At the RPBE ΔSCF on r2SCAN+rVV10 geometries level, a surface Cu atom (bonded to 7 Cu, and to C and Co of the adsorbate; 0.1 Å above the adsorbate-free surface's top heavy atom; one of 3 alike) beside the adsorbed product of the step CoCp(CO)2 → Co(C5H5)(CO)* + CO* on adsorbate-free Cu (110) facet (coverage = 0.93/nm2) (remark: its lab check passed, but had no case like this; the product may have lower forms) shows a core-level Cu 2p3/2 binding energy (from the Fermi level, calibrated to one measured line) of 932.66 eV and a core-level Cu 2p3/2 binding-energy shift (relative to the substrate's own line) of -0.15 eV. At the PBEsol ΔSCF on r2SCAN+rVV10 geometries level, a surface Cu atom (bonded to O; 2.8 Å below the adsorbate-free surface's top heavy atom) beside reacted Si2Cl6 (split into Cl4Si2 (on Cu and O) and 2 × Cl (on Cu)) on bare Cu2O(111) (coverage 0.81 per nm²) (remark: its lab check passed, but had no case like this; another termination may be more stable; the surface is metastable, as it has a lower form; its calibration, in a metal, may not carry over; other products may be lower; less sure, as electrons probably drifted into a level that the hole pulls down; less sure for a transition metal in a compound) shows a core-level Cu 2p3/2 binding energy (from the vacuum level of the adsorbate-free surface, calibrated to one measured line) of 937.27 eV.